Calculated properties

A substitutional boron impurity at the germanium site (B_{Ge}) in Al6Ge5 in #167 (18e (0.35, 0, 0.25), under optimal growth conditions for forming this defect) was studied in r2SCAN with HSE06 band edges, where its formation energy (charge 0, Fermi level at VBM) equals 1.04 eV and its formation energy (charge -1, Fermi level at VBM) equals 1.04 eV.